Task: estimate the HSE06 result for a C substitutional on Si next to an Al substitutional on Si in β-silicon nitride in P63/m, no. 176 (charge 0, spin 1/2, about C1 symmetry, nucleus: N with 2 Si at 1.72 Å, with the most spin).
Answer: p-projected spin magnetization within the atom's PAW sphere 0.494 electrons

Q: What does LDA on PBEsol geometries give for randomly placed Si atoms on Pd sites in PdSi in Pnma (6.2 per 100 lattice sites, or 12% of the Pd sites) (remark: a cell changed shape, which a film might not allow)?
A: The electronic density of states at the Fermi energy, N(EF) is 0.33 states/(eV atom).

Q: What does transition-state theory on r2SCAN+rVV10 give for (cyclopentadienyl)tris(dimethylamido)hafnium adsorbed on a full inhibitor layer of hexafluoroacetylacetone (enol) (bound by Hhfac → C5HO2F6* + ½ H2; 2.5 per nm²) on bare ruthenium(0001) (supercell area 1.57 nm², p_gas = 10 Pa) (remark: not checked against measurements; with estimated vibrations)?
A: The base-10 logarithm of the equilibrium fractional coverage of the intact adsorbate at 250 °C, without reactions is -8.1.

Task: estimate the r2SCAN result for an O atom (bonded to 3 In and 1 Zn at 2.01 to 2.26 Å) in amorphous oxide of In and Zn in the atomic ratio 1:1 (defect-free, melt-quenched sample 2) (remark: such values missed their lab check; a learned potential made the glass).
Answer: nuclear quadrupole coupling constant C_Q of ¹⁷O 2.53 MHz and quadrupolar asymmetry parameter ηQ 0.51